Calculations on La₆Sn₃O₂ (lanthanum tin oxide) [I4/mmm, no. 139] (+0.8% biaxial strain parallel to (001)) with r2SCAN yield a lattice strain perpendicular to the (001) planes of -0.517 %.